First-principles data

At the r2SCAN+rVV10 level, a surface Al atom (bonded to 3 Al, and to 3 F of the adsorbate; 1.2 Å above the adsorbate-free surface's top heavy atom) beside the adsorbed product of the step WF5* → WF4* + F* (earlier: WF6 dissociates at its bond to F) on clean Al(111) surface (coverage 0.91 per nm²) (remark: not fully relaxed in its magnetic state; may be in another magnetic state; the product may have lower forms) shows a smallest bond length d(Al–Al) of 2.76 Å, a d_max(Al–Al) of 2.91 Å, a minimum substrate–adsorbate bond length d(Al–F) of 1.79 Å and a distance from Al to its farthest bonded F neighbour in the adsorbate of 1.82 Å.